DFT results

r2SCAN run on low quartz (SiO2), N-B pair (N(O)–B(Si)), charge +1, C1 symmetry, atom: the defect's B, with 2 O and 1 N as neighbours finished: largest eigenvalue of the on-site force-constant matrix (all other atoms held fixed) = 64.8 eV/Å², intermediate principal value of the onsite force-constant tensor Φii (all other atoms clamped) = 37.9 eV/Å², on-site force constant along the softest direction (all other atoms fixed) = 15.1 eV/Å²
HSE06 ΔSCF on r2SCAN+rVV10 geometries run on bare monoclinic HfO2(-111), surface Hf atom (bonded to 6 O, and to O of the adsorbate; 1.4 Å below the adsorbate-free surface's top heavy atom; one of 2 alike) beside reacted acetic acid (split into C2H3O2 (on Hf) and H (on O)), coverage 0.76 per nm² (remark: its lab check passed, but had no case like this; its calibration, in a metal, may not carry over; other products may be lower; less sure for a transition metal in a compound) finished: hafnium 4f7/2 ionisation energy referred to the adsorbate-free surface's vacuum level after calibration against a single measured line = 21.54 eV
HISS run on one absorbed water molecule (undissociated or split into a hydroxyl pair) in an amorphous oxide with cation ratio In:Ga:Zn = 1:1:2, at a site beside a void where it rests at charge 0 as two hydroxyls, with O bonded to Ga at 1.89 Å, Zn at 2.05 Å, and O bonded to Ga at 1.91 Å, In at 2.11 Å (remark: a learned potential made the glass; not checked against measurements, and a related check on crystals missed; one site in one model; includes a lasting rearrangement of the glass) finished: E(2 OH) − E(intact molecule) = -0.31 eV
HSE06 on r2SCAN geometries run on a-InGaZnO4, Zn atom (bonded to 4 O; to 5 O without the defect; 2.48 Å from the defect) at an O vacancy holding two H (charge +2; as one H on metal and a hydroxyl; the missing O was bonded to 2 In, 1 Ga and 1 Zn; nearest metals Ga at 2.0 Å, In at 2.2 Å, Zn at 2.5 Å, In at 2.5 Å and Zn at 3.2 Å) (remark: such values missed their lab check; a learned potential made the glass) finished: ⁶⁷Zn quadrupole coupling constant (C_Q) = 30.4 MHz
PBEsol on rescaled r2SCAN geometries (VASP) run on SiC (F-43m), Hf on Si's site at the intrinsic stacking fault on (111), charge 0, relative to its site in the bulk (remark: not checked against measurements) finished: site energy ΔE in a hexagonal (h) stacking environment, 0.3 Å from the centre of the planar defect towards the cation-terminated face = -0.151 eV, relative energy of the site in a hexagonally stacked layer 2.2 Å from the fault centre towards the anion-terminated face = 0.014 eV, site energy at 2.8 Å from the fault center toward the cation face (cubic stacking) = -0.173 eV
r2SCAN-D4/SMD//B3LYP-D4 with 12 explicit outer waters run on complexation reaction [CoF5(H2O)]²⁻ + F⁻ = [CoF6]³⁻ + H2O in water (remark: the same calculation in ωB97M-V/SMD missed its lab check; the method's mean absolute error on like measurements is 1.9 log units; a species may have a lower form) finished: log₁₀ K_bind (25 °C) = -4.3
r2SCAN run on stack of monoclinic HfO2(001) between TaC(001) electrodes, at interface 1 (remark: one small model of the interface) finished: areal number density of C-Hf interface bonds (electrode to oxide) = 4.5 per nm², mean C–Hf bond distance between electrode and oxide = 2.35 Å, areal number density of Ta-O interface bonds (electrode to oxide) = 9.1 per nm², mean Ta–O bond distance between electrode and oxide = 2.23 Å
r2SCAN run on an interstitial O2 molecule in amorphous In-Ga-Zn oxide (In:Ga:Zn = 1:3:2), at a site beside a void where it rests at charge 0 as a triplet O2 molecule, with O bonded to no metal, and O bonded to no metal (remark: a learned potential made the glass; not checked against measurements, and a related check on crystals missed; one site in one model) finished: (0/2−) transition level below the conduction band = 0.69 eV, (0/−) acceptor level below the conduction band = 0.41 eV, (−/2−) double acceptor level below the conduction band = 0.96 eV
DD-RSH-CAM run on zinc-blende GaAs (F-43m), Ge substituting for As (remark: a further charge may be stable; this method missed its lab check) finished: most positive stable charge = 0.00 e, lowest thermodynamically stable charge state = -1 e
PBE0-D3(BJ)//ωB97X-D3(BJ) run on gas-phase dissociative ionization e⁻ + HfCl3(NMe2) → HfCl3⁺ + NMe2 + 2 e⁻ (remark: not checked against measurements) finished: thermochemical reaction threshold ΔE(0 K) = 11.85 eV
HSE06 on r2SCAN+rVV10 geometries run on antipolar orthorhombic (Pbca) ZrO2 with Ga on 3.12% of the cation sites and Ta on 3.12% of the cation sites, stress-free, one quasi-random Zr30GaTaO64 cell (remark: not checked against measurements) finished: highest occupied state relative to that of the ferroelectric Pca2_1 phase (anion alignment) = -0.09 eV, lowest unoccupied level relative to that of the polar Pca21 phase, aligned at the anions = -0.14 eV
CCSD(T)//PBE0-D3(BJ) run on gas-phase reaction TiCl3(NH2) → TiCl2(NH2) + Cl finished: bond dissociation enthalpy, ΔH_298 = 388.4 kJ mol⁻¹
optB88-vdW//r2SCAN+rVV10 run on hydroxylated monoclinic ZrO2(-111) with 4.5 bridging OH nm⁻², reaction Hf(NO3)4 → Hf(NO3)3* + NO3*, simulation cell cross-section 1.33 nm² (remark: not checked against measurements) finished: reaction energy from the separated reactants to the adsorbed products, with the surface annealed = -3.24 eV
transition-state theory on optB88-vdW//r2SCAN+rVV10 run on bare Mo(110), reaction HBpin → C6H12BO2* + H* (by C-H scission; HBpin = pinacolborane), 1.12 nm² cell, gas at 10 Pa (remark: r2SCAN+rVV10 missed its lab check on sticking probabilities; with estimated vibrations) finished: log10 k_fwd (k_fwd in s⁻¹, adsorbed reactant) at 250 °C = 6.8
DD-RSH-CAM run on bixbyite In2O3 (Ia-3), Ru on In's site, on the 8a site with 6 O neighbours at a mean 2.18 Å (remark: the carriers may be the host's own; a charge may not be stable; a further charge may be stable) finished: most positive stable charge = 3 e
rev-vdW-DF2 run on the reaction Al(CH3CH(CH2)CH3)Cl2* → Al(CH3CH(CH2)CH3)Cl* + Cl* on Al-terminated Al3Ti(110) (remark: this method missed its lab check) finished: intrinsic activation energy of the surface step, from the adsorbed reactant = 0.21 eV, transition-state energy relative to the gas-phase reactant = -1.71 eV
ωB97M-V without VV10//ωB97X-D3(BJ) run on gaseous CuH, name: copper monohydride finished: permanent dipole moment = 2.87 D
r2SCAN run on interstitial H in amorphous In-Ga-Zn oxide (In:Ga:Zn = 10:1:1), mean over O sites bonded to 3 In + 1 Ga (remark: a learned potential made the glass; not checked against measurements) finished: E − ⟨E⟩ over O sites at q = +1 = 0.23 eV
ωB97M-V/SMD//B3LYP-D4 run on second transition state in the aqueous cleavage of the Si-Si bond of SiH2(OH)-SiH2PH2 (a cluster model of phosphorus-doped silicon) by water, 3 further explicit waters, in pure water, direct path with no adduct; at this point: H transfer finished: q_IAO(central Si) = 1.37 e, IAO charge on the leaving Si = 0.03 e
harmonic transition-state theory on RPBE//rev-vdW-DF2 run on surface step H2O* + Cl* ⟶ HCl* + OH* on CoSi2(111) terminated by Si (remark: no saddle was found on the path) finished: log10(k_rev/s⁻¹) at 300 °C, per site at unit coverages = 12.4
PBEsol run on Cu (Fm-3m), substitutional Pd on the Cu site at the 1/2⟨110⟩ edge dislocation, 1/2⟨110⟩(111) slip system, dislocation line along ⟨112⟩, one defect every 8.7 Å along the dislocation finished: dNN(Pd) in the bulk = 2.56 Å, Lowdin charge of Pd, bulk = -0.21 e
r2SCAN run on polar Pca2₁ HfO2 containing Pr on 6.25% of cation sites together with compensating O-site vacancies on 1.56% of O sites, fully relaxed (zero stress), one Hf30Pr2O63 SQS realization, single ferroelectric domain, Voigt axes 1 ∥ long lattice vector and 3 ∥ P counted from fluorite (remark: not checked against measurements) finished: stiffness matrix element C11 = 349 GPa, stiffness matrix element C22 = 381 GPa, stiffness matrix element C33 = 381 GPa, stiffness matrix element C23 = 125 GPa, stiffness matrix element C13 = 105 GPa, stiffness matrix element C12 = 135 GPa
r2SCAN run on Cu(111)/PtSi(010) interface (fcc/MnP structure), listed bottom to top, common cell with 24:4 surface unit cells, peak strain 1.2%, successive crystals' close-packed directions rotated 8° (remark: an idealized interface) finished: bottom Cu net Bader charge per unit interface area = 0.4 e/nm², upper-PtSi net Bader charge per unit area = -0.4 e/nm²
harmonic transition-state theory on rev-vdW-DF2 run on elementary step CH2NH* → CH2N* + H* on the Si-terminated (011) surface of IrSi (axes b < a < c) (remark: this method missed its lab check on barriers) finished: base-10 logarithm of the forward reaction rate constant in s⁻¹ at 200 °C = 4.6, base-10 logarithm of the forward reaction rate constant in s⁻¹ at 300 °C = 6.4, base-10 logarithm of the forward reaction rate constant in s⁻¹ at 400 °C = 7.6, log10(k_rev/s⁻¹) at 300 °C, per site at unit coverages = 7.2, log10 of the reaction probability per gas-surface collision at 300 °C = 0.0